Task: estimate the HSE06 on r²SCAN geometries result for an In atom (bonded to 6 O; to 5 O without the defect; 3.97 Å from the defect) at an O vacancy (charge +2; the missing O was bonded to 3 In; nearest metals In at 2.4 Å, In at 2.6 Å, In at 2.9 Å, Zn at 3.1 Å and In at 4.0 Å) in low-density amorphous InGaZnO4 (4.75 g/cm³) (remark: such values missed their lab check, which had only other elements; a learned potential made the glass).
Answer: quadrupole coupling C_Q of ¹¹⁵In -196 MHz

Q: What does harmonic transition-state theory on r²SCAN+rVV10//rev-vdW-DF2 give for the reaction CH3C(C)CH3* → CH3C(C)CH2* + H* on Rh(111) (remark: the same calculation in rev-vdW-DF2 missed its lab check on barriers; the slab's lower magnetic state isn't used)?
A: The log10 of the forward rate constant in s⁻¹ (200 °C) is 6.7, the log10 of the forward rate constant in s⁻¹ (300 °C) is 7.7, the log10 of the forward rate constant in s⁻¹ (400 °C) is 8.5 and the log10 of the backward rate constant in s⁻¹ (300 °C, per site at unit coverages) is 6.9.

Task: estimate the r²SCAN on HSE06 geometries result for the (N(i) + N(i)) complex in 4H-SiC (P6_3mc) (4H polytype, charge +1, spin 1/2, about C1 symmetry, nucleus: N with 2 C at 1.42 to 1.43 Å and 1 Si at 1.67 Å, part of the defect and with the most spin) (remark: this charge is never the stable one).
Answer: quadrupole coupling eQVzz/h of ¹⁴N 3.39 MHz and net spin on the atom (in its Voronoi cell) 0.204 electrons

Task: estimate the PBEsol result for the H interstitial at the (211) twin boundary of C11b-type WSi2 (A = 0.85 nm² per solute) (remark: not checked against measurements).
Answer: Rice-Wang change in the work of separation per solute atom (negative if embrittling) (solute left where the cleavage finds it) -0.97 eV

Task: estimate the r²SCAN result for interstitial H in amorphous In-Ga-Zn-O with an In:Ga:Zn atomic ratio of 2:3:1 (-1 charge state, H–Zn bond lengths 1.60 Å and 1.77 Å, shortest H···O distance 2.74 Å) (remark: a learned potential made the glass; this method's wavenumbers just missed their lab check).
Answer: highest harmonic wavenumber of H 1618 cm-1 and Bader charge of H -0.42 e

Q: What does RPBE on rescaled r²SCAN geometries give for a suspended (110)-oriented film, 0.76 nm in thickness, of Cu (Fm-3m) (6 atomic planes, ordered array of 5.5 H adatoms per nm² on the upper surface, at 300 K, current flow in the [001] direction) (remark: not checked against measurements)?
A: The ballistic conductance per width is 7.01 G₀/nm, the ballistic conductance per cross-sectional area is 0.697 ×10¹⁵ S/m², the ratio to the bulk's ballistic conductance per area is 0.663, the ratio to the bulk's conductivity (at the same constant relaxation time) is 0.586 and the ratio to the clean film's ballistic conductance (along the same crystal direction) is 0.712.

Q: What does B2GP-PLYP-D3(BJ)//ωB97X-D3(BJ) give for the formation of the Al(SiH3)2⁺/SiH3⁻ ion pair in electron collisions with free Al(SiH3)3 molecules (remark: not checked against measurements)?
A: The thermochemical threshold energy at 0 K is 7.84 eV.

Task: estimate the PBEsol result for a superlattice of alternating (110) layers of rock-salt MgO and BeO (2 and 2 cation planes in turn, stress-free, space group P1, pseudocubic axes a ≤ b, single domain at 0 K and fixed strain) (remark: not checked against measurements; the rock-salt cell is probably only metastable; r2SCAN+rVV10 misses the rise in permittivity seen in real (Be,Mg)O films).
Answer: lowest principal static permittivity 7.73, middle principal static permittivity 9.14 and highest principal static permittivity 11.3